DFT results

compound; case; functional; remark; result
amorphous HfO2 with 6.7 OH per nm²; tetrakis(dimethylamido)molybdenum adsorbed, 1.19 nm² cell; transition-state theory on HSE06-D3(BJ)//r2SCAN+rVV10; "not checked against measurements; a structure isn't fully relaxed; one patch of a glass that a learned potential made"; "Arrhenius activation energy of molecular desorption (250 °C) 1.26 eV; log10 of the rate constant of molecular desorption in s⁻¹ (150 °C) 8.4; log10 of the rate constant of molecular desorption in s⁻¹ (250 °C) 11.2"
amorphous SiO2 with 4.1 OH per 100 Å² of surface; "dicarbonyl(methylcyclopentadienyl)(nitrosyl)molybdenum adsorbed on a full inhibitor layer of bis(dimethylamino)dimethylsilane (bound by SiMe2(NMe2)2 + H* → SiC4H12N* + C2H7N; 2.1 per nm²), less one molecule per cell,, lateral cell area: 1.45 nm²"; transition-state theory on optB88-vdW//r2SCAN+rVV10; "not checked against measurements; one patch of a glass that a learned potential made; the reference layer relaxed to a lower form; the slab has a lower form; with estimated vibrations"; "Arrhenius activation energy of molecular desorption (250 °C) 0.90 eV; log10 of the rate constant of molecular desorption in s⁻¹ (150 °C) 7.1; log10 of the rate constant of molecular desorption in s⁻¹ (250 °C) 9.2; log10 of the rate constant of molecular desorption in s⁻¹ (350 °C) 10.6"
W (110), bare; "MoCl5 adsorbed on a full inhibitor layer of (3-aminopropyl)triethoxysilane (bound by APTES → SiC7H18NO2* + C2H5O*; 1.3 per nm²), less one molecule per cell,, lateral cell area: 1.48 nm²"; transition-state theory on rev-vdW-DF2//r2SCAN+rVV10; "not checked against measurements; its electronic state is in doubt; with estimated vibrations"; "Arrhenius activation energy of molecular desorption (400 °C) 6.47 eV; log10 of the rate constant of molecular desorption in s⁻¹ (250 °C) -43.7; log10 of the rate constant of molecular desorption in s⁻¹ (400 °C) -29.7; log10 of the rate constant of molecular desorption in s⁻¹ (550 °C) -20.9"